Simulation summary

According to PW91, a nanosheet of BiSbSeTe₂ (uniaxially strained in-plane by +3%, normal to a shortest lattice vector) has an electron affinity of 4.5 eV. According to r2SCAN, a nanosheet of PbBr₂ has an electron affinity of 4.1 eV. At the LDA level, a nanosheet of GeBiInTe₄ (remark: doubtful) shows an electron affinity of 4.8 eV. According to HSE06, a sheet of W2S3Se (-1% uniaxial strain in its plane, at right angles to a shortest lattice vector) (remark: doubtful) has an electron affinity of 3.2 eV. According to PBEsol, a nanosheet of WO₂ has an electron affinity of 4.9 eV. At the HSE03 level, a nanosheet of Bi₂SSeTe (remark: doubtful) shows an electron affinity of 4.5 eV. According to PBEsol, a nanosheet of Zr₂Hf₃S₁₀ (+1.5% uniaxial strain along the shortest lattice vector, other dimensions fixed) has an electron affinity of 5.2 eV. At the PBE level, a nanosheet of GeBi₂STe₃ (remark: doubtful) shows an electron affinity of 4.9 eV. According to LDA, a sheet of Al2TeSe (remark: doubtful) has an electron affinity of 3.9 eV. According to LDA, a nanosheet of SnS has an electron affinity of 3.5 eV. According to LDA, a nanosheet of BiSbS₃ has an electron affinity of 5.5 eV. According to PBEsol, a nanosheet of Sb₂Ge₃O₉ (uniaxially strained in-plane by +1.5%, normal to a shortest lattice vector, remaining dimensions unchanged) has an electron affinity of 2.4 eV. At the r2SCAN level, a nanosheet of MoWTe₄ (strained +0.8% along both in-plane axes) shows an electron affinity of 3.9 eV. At the PW91 level, a nanosheet of Ge₂BiSb₃Te₈ (strained +1.5% along both in-plane axes) (remark: doubtful) shows an electron affinity of 4.5 eV. At the rVV10 level, a sheet of MnCl2 (remark: not the ground state) shows an electron affinity of 4.8 eV. At the PBEsol level, a nanosheet of Pt₃TeSSe₄ (uniaxially strained by +0.8% along a shortest lattice vector) (remark: doubtful) shows an electron affinity of 4.6 eV. At the HSE06 level, a sheet of GeSc2Se4 (-1.5% biaxial strain in its plane) (remark: doubtful) shows an electron affinity of 4.7 eV. At the HSE06 level, a nanosheet of AlN shows an electron affinity of 2.1 eV. At the PBEsol level, a sheet of Hf2ZrS6 (-1% biaxial strain in its plane) shows an electron affinity of 5.3 eV. According to WC, a nanosheet of Zn₂NI (remark: doubtful) has an electron affinity of 4.0 eV. According to r2SCAN, a sheet of Hf3ZrSe8 has an electron affinity of 5.0 eV. At the LDA level, a nanosheet of ReVS₄ shows an electron affinity of 4.5 eV. According to PBEsol, a nanosheet of Ga₂ScLi₃S₆ (cell parameters taken from Li₃AlGa₂S₆) has an electron affinity of 4.4 eV. At the PBEsol level, a nanosheet of ScSbSe₂Te (remark: doubtful) shows an electron affinity of 4.9 eV. According to rSCAN, a nanosheet of GaInSe₂ (strained +4.8% along both in-plane axes) has an electron affinity of 5.0 eV. According to r2SCAN, a nanosheet of W₃MoSe₈ (strained +1% along both in-plane axes) has an electron affinity of 4.0 eV. At the PBE+SOC level, a sheet of BiSbSTe2 (-0.5% biaxial strain in its plane) shows an electron affinity of 4.7 eV. According to PBEsol, a nanosheet of BiSb₃Te₆ has an electron affinity of 4.4 eV. According to PBEsol, a sheet of AlCl3 (-1% biaxial strain in its plane) has an electron affinity of 2.3 eV. At the PBEsol level, a sheet of HfZrTiSe6 (+1.2% biaxial strain in its plane) shows an electron affinity of 5.3 eV. According to r2SCAN, a sheet of P2Se3 has an electron affinity of 3.6 eV. At the r2SCAN level, a nanosheet of GaTe (uniaxially strained in-plane by +6%, normal to a shortest lattice vector) shows an electron affinity of 4.0 eV.